Formula; System; Theory; Remark; Result
gaseous ZrF4(NCMe); name: (acetonitrile)tetrafluorozirconium; ωB97M-V//ωB97X-D3(BJ); -; positive-ion energy change on relaxing from the neutral's geometry (ion undergoes rearrangement) -2.33 eV
gaseous Ta(NtBu)(NEt2); name: (tert-butylimido)(diethylamido)tantalum; ωB97M-V//ωB97X-D3(BJ); -; "positive-ion energy change on relaxing from the neutral's geometry (ion undergoes rearrangement) -0.31 eV; ΔE for anion relaxation from the neutral equilibrium structure -0.29 eV"
gaseous SI2; name: sulfur diiodide; ωB97M-V//ωB97X-D3(BJ); -; "energy of the optimised cation relative to the vertically ionised molecule -0.05 eV; ΔE for anion relaxation from the neutral equilibrium structure -0.88 eV"
gaseous RuMeCl3; name: trichloro(methyl)ruthenium; ωB97M-V//ωB97X-D3(BJ); a ground state's spin is unsure; "energy of the optimised cation relative to the vertically ionised molecule -0.12 eV; ΔE for anion relaxation from the neutral equilibrium structure -0.80 eV"
gaseous W(NtBu)2(NMe2); name: bis(tert-butylimido)(dimethylamido)tungsten; ωB97M-V//ωB97X-D3(BJ); -; "energy of the optimised cation relative to the vertically ionised molecule -0.55 eV; ΔE for anion relaxation from the neutral equilibrium structure -0.16 eV"
gaseous TiCl3(NH2); name: amidotrichlorotitanium; ωB97M-V//ωB97X-D3(BJ); -; "energy of the optimised cation relative to the vertically ionised molecule -0.65 eV; ΔE for anion relaxation from the neutral equilibrium structure -0.54 eV"
gaseous PtO2; name: platinum dioxide; ωB97M-V//ωB97X-D3(BJ); spin-contaminated; energy of the optimised cation relative to the vertically ionised molecule -0.04 eV
gaseous Cu(OH)(dmap); name: (1-dimethylamino-2-propoxo)(hydroxo)copper; ωB97M-V//ωB97X-D3(BJ); "a ground state's spin is unsure; the ion is at best metastable"; energy of the optimised cation relative to the vertically ionised molecule -0.22 eV
gaseous WOS2; name: oxodisulfidotungsten; ωB97M-V//ωB97X-D3(BJ); -; "positive-ion energy change on relaxing from the neutral's geometry (ion undergoes rearrangement) -0.25 eV; ΔE for anion relaxation from the neutral equilibrium structure -0.39 eV"
gaseous InMe2(NH3); name: amminedimethylindium; ωB97M-V//ωB97X-D3(BJ); -; "energy of the optimised cation relative to the vertically ionised molecule -1.07 eV; anion relaxation energy, E(relaxed) − E(at neutral geometry), for an anion in loosely bound fragments -0.50 eV"
gaseous NbBr4; name: niobium tetrabromide; ωB97M-V//ωB97X-D3(BJ); -; "energy of the optimised cation relative to the vertically ionised molecule -0.21 eV; ΔE for anion relaxation from the neutral equilibrium structure -0.39 eV"
gaseous As(OEt)2; name: diethoxoarsenic; ωB97M-V//ωB97X-D3(BJ); -; "energy of the optimised cation relative to the vertically ionised molecule -0.91 eV; ΔE for anion relaxation from the neutral equilibrium structure -0.32 eV"
gaseous SiH(OH)3; name: trihydroxysilane; ωB97M-V//ωB97X-D3(BJ); -; energy of the optimised cation relative to the vertically ionised molecule -0.98 eV
gaseous SnH(NH2); name: amidohydridotin; ωB97M-V//ωB97X-D3(BJ); -; "energy of the optimised cation relative to the vertically ionised molecule -0.29 eV; ΔE for anion relaxation from the neutral equilibrium structure -0.17 eV"
gaseous BF(OH2); name: aquafluoroboron; ωB97M-V//ωB97X-D3(BJ); the neutral has a lower form; energy of the optimised cation relative to the vertically ionised molecule -2.54 eV
gaseous Mo(NtBu)(OH)2; name: (tert-butylimido)dihydroxomolybdenum; ωB97M-V//ωB97X-D3(BJ); a ground state's spin is unsure; "energy of the optimised cation relative to the vertically ionised molecule -0.16 eV; ΔE for anion relaxation from the neutral equilibrium structure -0.64 eV"
gaseous InMe(vinyl); name: methyl(vinyl)indium; ωB97M-V//ωB97X-D3(BJ); -; "energy of the optimised cation relative to the vertically ionised molecule -1.12 eV; ΔE for anion relaxation from the neutral equilibrium structure -0.42 eV"
gaseous GaCl2(OCH2CF3); name: dichloro(2,2,2-trifluoroethoxo)gallium; ωB97M-V//ωB97X-D3(BJ); -; energy of the optimised cation relative to the vertically ionised molecule -0.84 eV
gaseous SnBr3; name: tin tribromide; ωB97M-V//ωB97X-D3(BJ); -; "energy of the optimised cation relative to the vertically ionised molecule -0.89 eV; ΔE for anion relaxation from the neutral equilibrium structure -0.71 eV"
gaseous SnCl3(OH); name: trichloro(hydroxo)tin; ωB97M-V//ωB97X-D3(BJ); -; "energy of the optimised cation relative to the vertically ionised molecule -1.01 eV; ΔE for anion relaxation from the neutral equilibrium structure -1.31 eV"
gaseous IrO2(OH)2; name: dihydroxodioxoiridium; ωB97M-V//ωB97X-D3(BJ); -; "energy of the optimised cation relative to the vertically ionised molecule -0.34 eV; ΔE for anion relaxation from the neutral equilibrium structure -1.02 eV"
gaseous Ta(SiMe3)Cl4; name: tetrachloro(trimethylsilyl)tantalum; ωB97M-V//ωB97X-D3(BJ); -; "positive-ion energy change on relaxing from the neutral's geometry (ion undergoes rearrangement) -1.88 eV; ΔE for anion relaxation from the neutral equilibrium structure -0.44 eV"
gaseous Te(SiH3)2; name: bis(silyl)tellurium; ωB97M-V//ωB97X-D3(BJ); -; energy of the optimised cation relative to the vertically ionised molecule -0.29 eV
gaseous Ru(C2Me2)(CO)4; name: (2-butyne)tetracarbonylruthenium; ωB97M-V//ωB97X-D3(BJ); -; energy of the optimised cation relative to the vertically ionised molecule -1.04 eV
gaseous CoBr2; name: cobalt dibromide; ωB97M-V//ωB97X-D3(BJ); a ground state's spin is unsure; energy of the optimised cation relative to the vertically ionised molecule -0.06 eV
gaseous SnMe2(OH); name: hydroxodimethyltin; ωB97M-V//ωB97X-D3(BJ); -; "energy of the optimised cation relative to the vertically ionised molecule -1.01 eV; ΔE for anion relaxation from the neutral equilibrium structure -0.61 eV"
gaseous CdBr2; name: cadmium dibromide; ωB97M-V//ωB97X-D3(BJ); -; "energy of the optimised cation relative to the vertically ionised molecule -0.15 eV; ΔE for anion relaxation from the neutral equilibrium structure -0.92 eV"
gaseous MoMeF4; name: tetrafluoro(methyl)molybdenum; ωB97M-V//ωB97X-D3(BJ); a ground state's spin is unsure; energy of the optimised cation relative to the vertically ionised molecule -0.41 eV
gaseous c-C4H7F; name: fluorocyclobutane; ωB97M-V//ωB97X-D3(BJ); -; energy of the optimised cation relative to the vertically ionised molecule -1.17 eV
gaseous Ru(CNMe); name: (methyl isocyanide)ruthenium; ωB97M-V//ωB97X-D3(BJ); -; energy of the optimised cation relative to the vertically ionised molecule -0.26 eV
gaseous YCl3(OH2); name: aquatrichloroyttrium; ωB97M-V//ωB97X-D3(BJ); -; "energy of the optimised cation relative to the vertically ionised molecule -1.08 eV; ΔE for anion relaxation from the neutral equilibrium structure -0.33 eV"
gaseous SnF2Br; name: bromodifluorotin; ωB97M-V//ωB97X-D3(BJ); -; "energy of the optimised cation relative to the vertically ionised molecule -0.99 eV; ΔE for anion relaxation from the neutral equilibrium structure -0.67 eV"